Relaxed structures from a DFT study of a vacancy of Si next to interstitial F in SiC (P63mc)

They can include metastable forms and reference structures, such as a clean host or a free molecule. Learned potentials proposed many of the starting structures, and made any amorphous part.

A periodic cell (C200FSi199, charge -2, net moment 1 μB), relaxed in HSE06:
400
Lattice="15.3642 0 0 -7.6821 13.3058 0 0 0 20.1129" pbc="T T T"
Si 6.146 -0.001 -0.001
Si 9.218 0 0
Si 12.29 -0.001 -0.001
Si -1.538 2.662 0.002
Si 1.536 2.661 0.001
Si 4.61 2.662 0.002
Si 7.683 2.662 0.001
Si 10.754 2.662 0.001
Si -3.074 5.323 0.002
Si -0.001 5.323 0.001
Si 3.073 5.323 0.001
Si 6.146 5.323 0.002
Si 9.218 5.323 0.002
Si -4.61 7.983 0.001
Si -1.537 7.983 0
Si 1.536 7.983 -0.002
Si 4.61 7.983 0
Si 7.682 7.983 0.001
Si -3.073 10.643 0.001
Si 0 10.644 -0.001
Si 3.073 10.644 -0.001
Si 6.145 10.643 0.001
Si 9.218 10.642 0.003
Si -7.683 13.304 0.002
Si -4.609 13.304 0.002
C 6.147 -0.001 1.881
C 9.218 0 1.884
C 12.289 -0.001 1.881
C 1.536 2.661 1.879
C 4.61 2.661 1.882
C 7.683 2.662 1.884
C 10.753 2.662 1.884
C 13.826 2.661 1.882
C -3.074 5.323 1.885
C -0.001 5.323 1.882
C 3.073 5.323 1.882
C 6.146 5.323 1.885
C 9.218 5.322 1.887
C -4.609 7.983 1.886
C -1.538 7.984 1.883
C 1.536 7.985 1.88
C 4.61 7.984 1.883
C 7.682 7.983 1.886
C -6.146 10.642 1.885
C -3.073 10.643 1.883
C 0 10.644 1.883
C 3.073 10.644 1.883
C 6.145 10.643 1.883
C -4.609 13.304 1.882
C 7.681 13.304 1.882
Si 0.001 1.775 2.515
Si 3.072 1.775 2.515
Si 6.147 1.773 2.514
Si 9.218 1.774 2.518
Si 12.29 1.773 2.514
Si -1.536 4.435 2.518
Si 1.536 4.434 2.517
Si 4.609 4.435 2.518
Si 7.681 4.435 2.52
Si 10.755 4.435 2.52
Si -3.072 7.095 2.519
Si 0 7.098 2.514
Si 3.072 7.098 2.514
Si 6.145 7.095 2.519
Si 9.218 7.096 2.519
Si -4.609 9.757 2.518
Si -1.536 9.756 2.517
Si 1.536 9.757 2.515
Si 4.609 9.757 2.517
Si 7.682 9.757 2.518
Si -6.146 12.418 2.515
Si -3.071 12.418 2.513
Si 0 12.418 2.516
Si 3.072 12.418 2.516
Si 6.143 12.418 2.513
C 0 1.774 4.395
C 3.072 1.774 4.395
C 6.15 1.772 4.397
C 9.218 1.774 4.405
C 12.287 1.772 4.397
C -1.536 4.435 4.401
C 1.536 4.435 4.396
C 4.609 4.435 4.401
C 7.681 4.435 4.408
C 10.755 4.435 4.408
C -3.073 7.095 4.408
C 0 7.101 4.397
C 3.073 7.101 4.396
C 6.145 7.095 4.408
C 9.218 7.096 4.408
C -4.609 9.757 4.407
C -1.536 9.757 4.405
C 1.536 9.759 4.403
C 4.609 9.757 4.405
C 7.682 9.757 4.407
C -6.146 12.418 4.4
C -3.068 12.416 4.397
C 0.001 12.418 4.403
C 3.071 12.418 4.403
C 6.141 12.416 4.397
Si 3.078 0.002 5.02
Si 6.147 0.001 5.029
Si 9.218 0 5.03
Si 12.29 0.001 5.029
Si 15.359 0.002 5.02
Si 1.536 2.664 5.044
Si 4.61 2.656 5.028
Si 7.68 2.66 5.034
Si 10.757 2.66 5.034
Si 13.827 2.656 5.028
Si -3.068 5.319 5.038
Si 0.004 5.325 5.029
Si 3.069 5.325 5.029
Si 6.14 5.319 5.038
Si 9.218 5.321 5.035
Si -4.608 7.983 5.034
Si -1.534 7.982 5.033
Si 1.536 7.983 5.03
Si 4.606 7.982 5.033
Si 7.68 7.983 5.034
Si -6.146 10.648 5.033
Si -3.071 10.646 5.03
Si 0 10.644 5.03
Si 3.072 10.644 5.03
Si 6.144 10.646 5.03
C 9.218 0 6.912
C 4.616 2.649 6.889
C 13.821 2.649 6.889
C 1.536 2.668 6.912
C 7.681 2.662 6.914
C 10.756 2.662 6.914
C -3.068 5.319 6.92
C 0.006 5.333 6.888
C 3.067 5.333 6.888
C 6.141 5.319 6.92
C 9.218 5.322 6.917
C -4.609 7.983 6.916
C -1.536 7.983 6.914
C 1.536 7.988 6.91
C 4.609 7.983 6.914
C 7.681 7.983 6.916
C -6.146 10.647 6.917
C -3.072 10.645 6.912
C 0 10.645 6.912
C 3.072 10.645 6.912
C 6.144 10.645 6.912
C -4.599 13.303 6.887
C -1.533 13.304 6.911
C 4.606 13.304 6.911
C 7.672 13.303 6.887
Si 1.536 0.894 7.51
Si 4.605 0.894 7.535
Si 7.681 0.889 7.543
Si 10.756 0.889 7.543
Si 13.832 0.894 7.535
Si 9.218 3.545 7.546
Si 1.536 6.199 7.538
Si 7.676 6.206 7.548
Si 10.76 6.206 7.548
Si -3.069 8.871 7.544
Si 0.001 8.868 7.543
Si 3.072 8.868 7.543
Si 6.141 8.871 7.544
Si 9.218 8.873 7.546
Si -4.608 11.542 7.544
Si -1.536 11.534 7.542
Si 1.536 11.532 7.542
Si 4.608 11.534 7.542
Si 7.68 11.542 7.544
Si 6.13 3.541 7.559
Si 12.306 3.541 7.559
Si -0.014 3.556 7.577
Si 3.087 3.556 7.577
Si -1.522 6.199 7.557
Si 4.594 6.199 7.557
C 1.536 0.594 9.308
C -0.219 3.67 9.331
C 3.292 3.671 9.33
C 4.619 0.89 9.427
C 7.688 0.885 9.435
C 10.749 0.885 9.435
C 13.818 0.89 9.427
C 6.19 3.536 9.447
C 9.218 3.549 9.436
C 12.247 3.536 9.447
C 1.536 6.215 9.425
C 7.683 6.212 9.438
C 10.754 6.212 9.438
C -1.548 6.252 9.444
C 4.62 6.252 9.444
C -3.076 8.88 9.435
C 0.001 8.878 9.435
C 3.072 8.878 9.435
C 6.148 8.88 9.435
C 9.218 8.874 9.437
C -4.591 11.517 9.438
C -1.532 11.533 9.435
C 1.536 11.533 9.435
C 4.604 11.533 9.435
C 7.664 11.517 9.438
Si 3.091 0.003 10.048
Si 6.144 0.007 10.049
Si 12.293 0.007 10.049
Si 15.346 0.003 10.048
Si -1.519 2.692 10.025
Si 4.591 2.692 10.025
Si -3.062 5.317 10.045
Si -0.006 5.29 10.019
Si 3.079 5.29 10.019
Si 6.134 5.318 10.045
Si 1.536 7.971 10.045
Si -6.146 10.654 10.049
Si 9.218 -0.001 10.053
Si 7.694 2.663 10.055
Si 10.742 2.663 10.055
Si 9.218 5.322 10.051
Si -4.608 7.985 10.051
Si -1.541 7.995 10.053
Si 4.614 7.995 10.053
Si 7.68 7.985 10.051
Si -3.067 10.643 10.053
Si 0.001 10.645 10.052
Si 3.071 10.645 10.052
Si 6.14 10.643 10.053
F 1.537 2.471 10.745
C -0.003 0.008 11.947
C 3.075 0.008 11.947
C 6.147 0.001 11.943
C 9.218 0 11.944
C 12.289 0.001 11.943
C 4.61 2.659 11.944
C 7.688 2.659 11.948
C 10.749 2.659 11.947
C 13.827 2.659 11.944
C -3.071 5.322 11.942
C 0 5.324 11.937
C 3.073 5.324 11.937
C 6.144 5.322 11.942
C 9.218 5.323 11.942
C -4.609 7.986 11.942
C -1.537 7.991 11.945
C 1.536 7.985 11.94
C 4.61 7.991 11.945
C 7.682 7.986 11.942
C -3.071 10.647 11.945
C 0.001 10.646 11.943
C 3.072 10.646 11.943
C 6.143 10.647 11.945
C -6.146 10.651 11.942
C 1.536 2.638 12.141
Si -0.041 1.761 12.629
Si 3.114 1.761 12.629
Si 6.144 1.78 12.563
Si 9.218 1.774 12.572
Si 12.293 1.78 12.563
Si -1.529 4.432 12.561
Si 4.601 4.432 12.561
Si 7.679 4.435 12.565
Si 10.757 4.435 12.565
Si 1.536 4.466 12.582
Si -3.07 7.095 12.564
Si -0.001 7.091 12.558
Si 3.073 7.091 12.558
Si 6.143 7.095 12.564
Si 9.218 7.097 12.565
Si -4.609 9.761 12.566
Si -1.535 9.759 12.57
Si 1.536 9.755 12.565
Si 4.608 9.759 12.57
Si 7.682 9.761 12.566
Si -6.146 12.429 12.567
Si -3.073 12.421 12.567
Si -0.001 12.42 12.567
Si 3.073 12.42 12.567
Si 6.145 12.421 12.567
C -0.014 1.766 14.508
C 3.087 1.766 14.508
C 6.148 1.774 14.465
C 9.218 1.773 14.467
C 12.288 1.774 14.465
C -1.537 4.434 14.466
C 1.536 4.436 14.48
C 4.609 4.434 14.466
C 7.682 4.435 14.463
C 10.754 4.435 14.463
C -3.073 7.097 14.462
C 0 7.096 14.461
C 3.073 7.096 14.461
C 6.146 7.097 14.462
C 9.218 7.097 14.462
C -4.609 9.759 14.463
C -1.536 9.758 14.465
C 1.536 9.757 14.462
C 4.608 9.758 14.465
C 7.682 9.759 14.463
C -6.146 12.422 14.468
C -3.072 12.417 14.465
C 0 12.418 14.463
C 3.072 12.418 14.463
C 6.144 12.417 14.465
Si 6.147 0.001 15.082
Si 9.218 0 15.082
Si 12.29 0.001 15.082
Si 1.536 2.659 15.098
Si 4.618 2.664 15.097
Si 7.682 2.661 15.082
Si 10.754 2.661 15.082
Si 13.818 2.664 15.097
Si -3.072 5.322 15.08
Si -0.002 5.322 15.085
Si 3.074 5.323 15.085
Si 6.144 5.322 15.08
Si 9.218 5.322 15.08
Si -4.609 7.983 15.08
Si -1.535 7.982 15.079
Si 1.536 7.981 15.078
Si 4.607 7.982 15.079
Si 7.681 7.983 15.08
Si -6.146 10.646 15.082
Si -3.072 10.644 15.082
Si 0.001 10.644 15.081
Si 3.072 10.644 15.081
Si 6.144 10.644 15.082
Si -4.606 13.299 15.098
Si 7.678 13.299 15.098
C 6.146 0 16.971
C 9.218 -0.001 16.971
C 12.291 0 16.971
C 1.536 2.661 16.982
C 4.614 2.663 16.982
C 7.683 2.662 16.971
C 10.754 2.662 16.971
C 13.822 2.663 16.982
C -3.074 5.323 16.971
C -0.002 5.323 16.974
C 3.074 5.323 16.974
C 6.147 5.323 16.971
C 9.218 5.323 16.969
C -4.61 7.983 16.969
C -1.537 7.983 16.969
C 1.536 7.983 16.969
C 4.609 7.983 16.969
C 7.682 7.983 16.969
C -6.146 10.643 16.971
C -3.073 10.643 16.971
C 0 10.644 16.97
C 3.072 10.644 16.97
C 6.146 10.643 16.971
C -4.609 13.3 16.982
C 7.681 13.3 16.982
Si 1.536 0.885 17.605
Si 4.61 0.887 17.603
Si 7.682 0.888 17.598
Si 10.754 0.888 17.598
Si 13.826 0.887 17.603
Si -0.002 3.549 17.604
Si 3.074 3.549 17.604
Si 9.218 3.549 17.598
Si 6.148 3.55 17.603
Si 12.288 3.55 17.603
Si -1.538 6.209 17.599
Si 1.536 6.209 17.599
Si 4.61 6.209 17.599
Si 7.682 6.209 17.598
Si 10.755 6.209 17.598
Si -3.073 8.869 17.597
Si 0 8.869 17.597
Si 3.073 8.869 17.597
Si 6.145 8.869 17.597
Si 9.218 8.869 17.598
Si -4.609 11.528 17.603
Si -1.536 11.531 17.598
Si 1.536 11.531 17.598
Si 4.609 11.531 17.598
Si 7.682 11.528 17.603
C 1.536 0.886 19.494
C 4.61 0.886 19.493
C 7.682 0.888 19.49
C 10.754 0.888 19.49
C 13.827 0.886 19.493
C -0.001 3.549 19.493
C 3.074 3.549 19.493
C 6.148 3.55 19.493
C 9.218 3.549 19.49
C 12.289 3.549 19.493
C -1.538 6.209 19.491
C 1.536 6.209 19.49
C 4.61 6.209 19.491
C 7.683 6.21 19.491
C 10.754 6.21 19.491
C -3.074 8.869 19.489
C -0.001 8.87 19.489
C 3.073 8.87 19.489
C 6.146 8.869 19.489
C 9.218 8.869 19.491
C -4.61 11.529 19.493
C -1.537 11.531 19.49
C 1.536 11.531 19.49
C 4.609 11.531 19.49
C 7.682 11.529 19.493

A periodic cell (C200FSi199, net moment 1 μB), relaxed in DD-r2SCAN (15.1% exact exchange):
400
Lattice="15.3472 0 0 -7.6736 13.2911 0 0 0 20.0951" pbc="T T T"
Si 0.001 0.002 -0.001
Si 6.137 0.002 -0.001
Si 9.208 0.001 0
Si 12.277 0.001 0
Si 3.069 5.313 0
Si 1.534 7.974 0
Si 4.604 7.974 0
Si -0.001 10.633 -0.001
Si 3.069 10.633 -0.001
Si 6.139 10.633 0
C 1.308 2.786 1.778
C 4.83 2.786 1.778
C -4.605 13.04 1.778
C 6.142 -0.001 1.887
C 9.21 -0.001 1.885
C 12.275 -0.001 1.885
C 15.343 -0.001 1.887
C 7.698 2.659 1.883
C 10.742 2.659 1.882
C 13.787 2.659 1.883
C -0.013 5.336 1.883
C 3.069 5.318 1.887
C 6.15 5.336 1.883
C 9.21 5.318 1.882
C 12.275 5.318 1.882
C -4.605 7.974 1.882
C -1.536 7.975 1.882
C 1.535 7.977 1.885
C 4.603 7.977 1.885
C 7.674 7.975 1.882
C -3.059 10.615 1.883
C 0.002 10.632 1.885
C 3.069 10.633 1.884
C 6.136 10.632 1.885
C 9.197 10.615 1.883
Si -0.023 1.768 2.514
Si 6.161 1.768 2.514
Si 9.217 1.772 2.511
Si 12.268 1.772 2.511
Si -1.539 4.432 2.509
Si 1.528 4.449 2.515
Si 4.609 4.449 2.515
Si 7.676 4.432 2.509
Si 10.742 4.431 2.51
Si -3.071 7.089 2.51
Si -0.005 7.097 2.511
Si 3.069 7.091 2.513
Si 6.142 7.096 2.511
Si 9.208 7.089 2.51
Si -4.605 9.745 2.509
Si -1.531 9.741 2.511
Si 1.536 9.747 2.512
Si 4.602 9.747 2.512
Si 7.668 9.741 2.511
Si -6.155 12.393 2.515
Si -3.055 12.393 2.515
Si 0.002 12.404 2.513
Si 3.069 12.404 2.512
Si 6.135 12.404 2.513
F 3.069 1.765 3.15
C 0 1.773 4.405
C 6.138 1.773 4.405
C 9.21 1.772 4.404
C 12.275 1.772 4.404
C -1.536 4.431 4.402
C 1.534 4.43 4.406
C 4.604 4.43 4.406
C 7.674 4.431 4.402
C 10.742 4.431 4.402
C -3.07 7.089 4.402
C -0.001 7.091 4.403
C 3.069 7.088 4.405
C 6.139 7.091 4.403
C 9.208 7.089 4.402
C -4.605 9.747 4.402
C -1.534 9.747 4.403
C 1.535 9.747 4.403
C 4.603 9.747 4.403
C 7.672 9.747 4.403
C -6.139 12.407 4.406
C -3.071 12.407 4.406
C -0.001 12.406 4.404
C 3.069 12.405 4.403
C 6.139 12.406 4.404
C 3.069 1.773 4.587
Si -0.001 0.001 5.027
Si 6.139 0.001 5.027
Si 9.208 0 5.024
Si 12.277 0 5.024
Si 7.677 2.66 5.024
Si 10.742 2.659 5.024
Si 13.808 2.66 5.024
Si -3.071 5.317 5.023
Si -0.004 5.32 5.023
Si 3.069 5.317 5.027
Si 6.142 5.32 5.023
Si 9.209 5.317 5.023
Si -4.605 7.975 5.022
Si -1.536 7.975 5.024
Si 1.534 7.976 5.024
Si 4.604 7.976 5.024
Si 7.673 7.975 5.024
Si -3.069 10.629 5.023
Si 0 10.633 5.024
Si 3.069 10.633 5.024
Si 6.138 10.633 5.024
Si 9.207 10.629 5.023
Si 1.497 2.68 5.071
Si 4.641 2.68 5.071
Si -4.605 13.249 5.072
C 0 0.001 6.912
C 6.138 0.001 6.912
C 9.208 0 6.909
C 12.277 0 6.909
C -1.536 2.659 6.91
C 1.527 2.663 6.939
C 4.611 2.663 6.939
C 7.674 2.659 6.91
C 10.742 2.659 6.909
C -3.07 5.317 6.908
C -0.002 5.317 6.91
C 3.069 5.316 6.912
C 6.139 5.317 6.91
C 9.208 5.317 6.908
C -4.605 7.975 6.908
C -1.535 7.975 6.908
C 1.534 7.975 6.909
C 4.604 7.975 6.909
C 7.673 7.975 6.908
C -6.139 10.633 6.91
C -3.07 10.633 6.91
C 0 10.633 6.909
C 3.069 10.633 6.908
C 6.138 10.633 6.909
C -4.605 13.283 6.94
Si 7.675 0.887 7.539
Si 10.742 0.887 7.537
Si 13.81 0.887 7.539
Si 9.209 3.545 7.537
Si 12.276 3.545 7.537
Si -1.536 6.204 7.537
Si 1.533 6.204 7.539
Si 4.605 6.204 7.539
Si 7.674 6.204 7.537
Si 10.742 6.203 7.536
Si -3.07 8.86 7.537
Si -0.001 8.861 7.537
Si 3.069 8.861 7.537
Si 6.138 8.861 7.537
Si 9.207 8.86 7.537
Si -1.535 11.518 7.539
Si 1.534 11.519 7.537
Si 4.603 11.519 7.537
Si 7.673 11.518 7.539
Si 1.53 0.884 7.552
Si 4.608 0.884 7.552
Si -0.009 3.55 7.552
Si 3.069 3.55 7.551
Si 6.147 3.55 7.552
Si -4.605 11.509 7.552
C 1.533 0.886 9.436
C 4.605 0.886 9.436
C 7.673 0.887 9.428
C 10.742 0.887 9.427
C 13.812 0.887 9.428
C -0.004 3.547 9.436
C 3.069 3.546 9.436
C 6.142 3.547 9.436
C 9.208 3.545 9.427
C 12.277 3.545 9.427
C -1.536 6.203 9.427
C 1.534 6.203 9.428
C 4.604 6.203 9.428
C 7.674 6.203 9.427
C 10.743 6.203 9.426
C -3.07 8.861 9.427
C -0.001 8.861 9.427
C 3.069 8.861 9.427
C 6.138 8.861 9.427
C 9.208 8.861 9.427
C -4.605 11.515 9.436
C -1.535 11.519 9.428
C 1.534 11.519 9.427
C 4.603 11.519 9.427
C 7.673 11.519 9.428
Si 9.208 0 10.048
Si 12.277 0 10.048
Si 10.742 2.659 10.048
Si -3.07 5.317 10.048
Si 9.208 5.317 10.048
Si -4.605 7.975 10.048
Si -1.535 7.975 10.048
Si 1.534 7.976 10.048
Si 4.604 7.976 10.048
Si 7.673 7.975 10.048
Si 0 10.633 10.048
Si 3.069 10.633 10.048
Si 6.138 10.633 10.048
Si 6.14 -0.001 10.051
Si 15.345 -0.001 10.051
Si 1.532 2.66 10.054
Si 4.605 2.66 10.054
Si 7.676 2.659 10.051
Si 13.809 2.659 10.051
Si -0.002 5.319 10.051
Si 3.069 5.319 10.051
Si 6.14 5.319 10.051
Si -3.069 10.631 10.051
Si 9.206 10.631 10.051
Si -4.605 13.29 10.054
C 3.069 0 11.934
C 6.14 0 11.933
C 9.208 0 11.931
C 12.277 0 11.931
C 15.345 0 11.933
C 1.533 2.659 11.934
C 4.604 2.659 11.934
C 7.674 2.658 11.933
C 10.742 2.658 11.931
C 13.811 2.658 11.933
C -3.07 5.317 11.931
C -0.001 5.318 11.933
C 3.069 5.318 11.933
C 6.139 5.318 11.933
C 9.208 5.317 11.931
C -4.605 7.975 11.931
C -1.535 7.975 11.931
C 1.534 7.976 11.931
C 4.603 7.976 11.931
C 7.673 7.975 11.931
C -3.069 10.632 11.933
C 0 10.633 11.931
C 3.069 10.633 11.932
C 6.138 10.633 11.931
C 9.207 10.632 11.933
Si -0.002 1.772 12.561
Si 3.069 1.773 12.561
Si 6.139 1.772 12.561
Si 9.209 1.772 12.56
Si 12.276 1.772 12.56
Si -1.536 4.431 12.56
Si 1.534 4.432 12.561
Si 4.604 4.432 12.561
Si 7.674 4.431 12.56
Si 10.742 4.431 12.56
Si -3.07 7.089 12.56
Si 0 7.09 12.56
Si 3.069 7.09 12.561
Si 6.138 7.09 12.56
Si 9.208 7.089 12.56
Si -4.605 9.746 12.56
Si -1.534 9.747 12.56
Si 1.535 9.747 12.56
Si 4.603 9.747 12.56
Si 7.672 9.747 12.56
Si -6.14 12.405 12.561
Si -3.069 12.405 12.561
Si 0.001 12.405 12.561
Si 3.069 12.405 12.56
Si 6.137 12.405 12.561
C -0.002 1.772 14.448
C 3.069 1.773 14.448
C 6.139 1.772 14.448
C 9.209 1.771 14.448
C 12.276 1.771 14.448
C -1.536 4.431 14.448
C 1.534 4.432 14.448
C 4.604 4.432 14.448
C 7.673 4.431 14.448
C 10.742 4.43 14.449
C -3.07 7.089 14.449
C 0 7.091 14.448
C 3.069 7.09 14.45
C 6.138 7.091 14.448
C 9.208 7.089 14.449
C -4.605 9.747 14.448
C -1.534 9.747 14.448
C 7.671 9.747 14.448
C -6.14 12.405 14.448
C -3.069 12.405 14.448
C 0.001 12.405 14.45
C 6.137 12.405 14.45
C 1.535 9.747 14.45
C 4.603 9.747 14.45
C 3.069 12.405 14.45
Si 3.069 0 15.067
Si 6.14 0 15.069
Si 9.208 0 15.071
Si 12.277 0 15.071
Si 15.345 0 15.069
Si 1.534 2.659 15.067
Si 4.604 2.659 15.067
Si 7.675 2.658 15.067
Si 10.742 2.658 15.07
Si 13.81 2.658 15.067
Si -3.07 5.317 15.07
Si -0.001 5.319 15.067
Si 3.069 5.318 15.069
Si 6.139 5.319 15.067
Si 9.208 5.317 15.07
Si -4.605 7.975 15.07
Si -1.535 7.975 15.07
Si 1.534 7.976 15.071
Si 4.604 7.976 15.071
Si 7.673 7.975 15.07
Si -3.068 10.632 15.067
Si 0 10.633 15.071
Si 3.069 10.633 15.072
Si 6.138 10.633 15.071
Si 9.206 10.632 15.067
C 1.532 2.66 16.948
C 4.606 2.66 16.948
C 7.677 2.657 16.948
C 13.808 2.657 16.948
C -0.001 5.321 16.948
C 6.139 5.321 16.948
C -3.067 10.631 16.948
C 9.205 10.631 16.948
C -4.605 13.29 16.948
C 6.14 -0.001 16.951
C 9.208 0 16.955
C 12.277 0 16.955
C 15.345 -0.001 16.951
C 10.742 2.658 16.953
C -3.07 5.317 16.953
C 3.069 5.318 16.952
C 9.208 5.317 16.953
C -4.605 7.975 16.953
C -1.535 7.975 16.953
C 1.534 7.975 16.955
C 4.603 7.975 16.955
C 7.673 7.975 16.953
C 0 10.633 16.955
C 3.069 10.633 16.956
C 6.138 10.633 16.955
Si 1.532 0.886 17.573
Si 4.605 0.886 17.573
Si 7.673 0.887 17.582
Si 10.742 0.887 17.583
Si 13.812 0.887 17.582
Si -0.007 3.548 17.569
Si 3.069 3.546 17.574
Si 6.145 3.548 17.569
Si 9.209 3.545 17.581
Si 12.276 3.545 17.581
Si -1.536 6.204 17.581
Si 1.534 6.203 17.582
Si 4.604 6.203 17.582
Si 7.674 6.204 17.581
Si 10.742 6.203 17.582
Si -3.07 8.86 17.581
Si -0.001 8.861 17.583
Si 3.069 8.861 17.584
Si 6.138 8.861 17.583
Si 9.207 8.86 17.581
Si -4.605 11.512 17.569
Si -1.535 11.519 17.582
Si 1.534 11.519 17.584
Si 4.603 11.519 17.584
Si 7.673 11.519 17.582
C -0.014 3.552 19.449
C 6.152 3.552 19.449
C -4.605 11.505 19.449
C 1.532 0.886 19.46
C 4.605 0.886 19.46
C 7.673 0.887 19.473
C 10.742 0.886 19.474
C 13.812 0.887 19.473
C 3.069 3.545 19.463
C 9.21 3.545 19.47
C 12.275 3.545 19.47
C -1.537 6.205 19.47
C 1.534 6.202 19.473
C 4.603 6.202 19.474
C 7.675 6.205 19.47
C 10.742 6.203 19.471
C -3.069 8.86 19.47
C 0 8.861 19.474
C 3.069 8.861 19.474
C 6.138 8.861 19.474
C 9.207 8.86 19.47
C -1.535 11.52 19.473
C 1.534 11.519 19.474
C 4.604 11.519 19.474
C 7.673 11.52 19.473
Si 1.53 2.66 20.06
Si 4.608 2.66 20.06
Si 7.676 2.661 20.092
Si 10.742 2.659 20.093
Si 13.809 2.661 20.092
Si -3.071 5.317 20.092
Si -0.003 5.317 20.092
Si 6.141 5.317 20.092
Si 9.208 5.317 20.092
Si -4.605 7.975 20.092
Si -1.536 7.975 20.093
Si 7.674 7.975 20.093
Si -6.139 10.631 20.091
Si -3.071 10.631 20.091
Si -4.605 13.29 20.058
